DFT results

DFT (r2SCAN) predicts that B5Mg2 in P6/m, #175 has a volume of 9 Å³ per atom. DFT (r2SCAN) predicts that As2Cu in P2_1/c, #14 (gap: HSE06, wavelength: 589, thickness: 500) has a calculated Kane energy of the transition across the least direct gap of 0.79 eV. hybrid DFT (HSE06) predicts that K3Nb2O9Os in Cmcm, #63 has a calculated band gap of 1.8 eV. DFT (r2SCAN) predicts that B4F28Li4Si3 in I-43m, #217 has a formation energy of -3.2 eV per atom.